Formula  Symmetry  Case  Theory  Result  experiment
Ag3 O4  No. 14  -  r2SCAN meta-GGA  density 7.04 g/cm³; energy above competing phases 45 meV/atom; cohesive energy 2.95 eV/atom; states at Fermi level 0.38 per eV per atom  -
P1 Si1 Ta4  No. 124  -  DFT (PBEsol)  density 13.97 g/cm³; states at Fermi level 0.67 per eV per atom  -
Pr4Sc3Rh5O18  P21  no spin  r2SCAN meta-GGA  density 7.03 g/cm³  -
CsPt2AuTe4  Cmmm  -  DFT (PBE)  density 6.24 g/cm³; energy above competing phases 124 meV/atom; cohesive energy 3.45 eV/atom  -
Ag1 As1 K2  No. 63  -  vdW-DF3-opt2  density 3.72 g/cm³; energy above competing phases -42 meV/atom  -
Ti3Ta2Sb  P-3m1  -  r2SCAN meta-GGA  density 9.74 g/cm³; cohesive energy 5.61 eV/atom; states at Fermi level 0.485 per eV per atom  -
Co1 Li3 Mn1 O5  No. 12  -  r²SCAN+U  density 4.39 g/cm³; energy above competing phases 18 meV/atom  -
Li<sub>2</sub>C<sub>3</sub>O<sub>6</sub>(OH)<sub>2</sub>  No. 12  -  r²SCAN+D4  density 1.69 g/cm³  -
As1 Si1 Ta1  No. 129  -  r²SCAN+rVV10  density 9.84 g/cm³; energy above competing phases -50 meV/atom; cohesive energy 5.98 eV/atom; states at Fermi level 0.24 per eV per atom  -
Ca2NiN2  I4/mmm  -  r²SCAN+rVV10  density 3.66 g/cm³; cohesive energy 4.68 eV/atom  -
Lu2 S2 Te1  No. 166  -  r2SCAN meta-GGA  density 6.43 g/cm³; energy above competing phases 97 meV/atom; cohesive energy 5.34 eV/atom  -
Li2 Na5 O16 P5  No. 9  -  r²SCAN+rVV10  density 2.53 g/cm³; cohesive energy 5.02 eV/atom  -
As1 F2 Na5 S4  No. 38  -  r2SCAN meta-GGA  density 2.42 g/cm³; energy above competing phases 38 meV/atom; cohesive energy 3.38 eV/atom  -
Au1 Cl6 Cs2  No. 65  -  rev-vdW-DF2  density 3.86 g/cm³; energy above competing phases 49 meV/atom; states at Fermi level 0.06 per eV per atom  -
K2CuSbCl6  Fm-3m  -  r²SCAN+rVV10  density 3.01 g/cm³; energy above competing phases 56 meV/atom; cohesive energy 3.12 eV/atom  -
Ge1 I6 K2 Pb1  No. 7  -  r2SCAN meta-GGA  density 4.35 g/cm³; energy above competing phases 10 meV/atom; cohesive energy 2.59 eV/atom  -
PbAl2Te3  P-3m1  -  rVV10  density 5.21 g/cm³; states at Fermi level 0.13 per eV per atom  -
Rb2Be2O3  Immm  -  r²SCAN+rVV10  density 2.97 g/cm³; cohesive energy 4.84 eV/atom  -
Ge1 O1 S1  No. 36  -  r²SCAN+rVV10  density 3.53 g/cm³; cohesive energy 4.41 eV/atom  -
Ba1 Pb1 Sn2  No. 123  -  r2SCAN meta-GGA  density 7.64 g/cm³; energy above competing phases 129 meV/atom; cohesive energy 3.24 eV/atom; states at Fermi level 0.21 per eV per atom  -
Sn2 Te3 Tl2  No. 166  -  vdW-DF-cx  density 7.51 g/cm³; energy above competing phases 27 meV/atom  -
H2 Na2 Pt1  No. 71  -  r2SCAN meta-GGA  density 5.85 g/cm³; energy above competing phases 9 meV/atom; cohesive energy 2.87 eV/atom; states at Fermi level 0.10 per eV per atom  -
Cl6 Tl2 Zr1  No. 14  -  r²SCAN+rVV10  density 4.80 g/cm³; energy above competing phases -83 meV/atom; cohesive energy 3.89 eV/atom  Cl6 Tl2 Zr1 (Fm-3m): density = 4.65 g/cm³
NaBaP  P-62m  -  r²SCAN+rVV10  density 3.78 g/cm³; energy above competing phases -76 meV/atom; cohesive energy 3.30 eV/atom  -
zincblende GaSb  No. 216  -  r²SCAN+rVV10  density 5.59 g/cm³; energy above competing phases -206 meV/atom; cohesive energy 3.12 eV/atom  density = 5.619 g/cm³ (single crystal, 293 K), cohesive energy = 139 kcal/mol (four-coordinate structure)
H6 Hf1 Na2  No. 189  -  r2SCAN meta-GGA  density 3.36 g/cm³; cohesive energy 2.64 eV/atom  -
ordered Mg<sub>0.5</sub>Zn<sub>0.5</sub>Te  No. 122  -  r²SCAN+rVV10  density 4.66 g/cm³; energy above competing phases 16 meV/atom; cohesive energy 2.89 eV/atom  -
As3 Rh1  No. 204  -  r²SCAN+rVV10  density 7.15 g/cm³; energy above competing phases -61 meV/atom; cohesive energy 4.25 eV/atom  density = 7.21 g/cm³ (skutterudite, 298 K, X-ray density)
3R-ZnIn<sub>2</sub>S<sub>4</sub>  -  -  optB86b-vdW  density 4.36 g/cm³; energy above competing phases 64 meV/atom  density = 4.38 g/cm³ ((III)a layered polytype)
Th1 Zn4  No. 139  -  r2SCAN meta-GGA  density 8.87 g/cm³; energy above competing phases -38 meV/atom; cohesive energy 2.70 eV/atom; states at Fermi level 0.42 per eV per atom  -
Ga2 Zr1  No. 65  -  r2SCAN meta-GGA  density 7.21 g/cm³; energy above competing phases 25 meV/atom; states at Fermi level 0.29 per eV per atom  -
H2 I2 Si1  No. 42  -  r²SCAN+rVV10  density 3.60 g/cm³; energy above competing phases -7 meV/atom; cohesive energy 2.71 eV/atom  -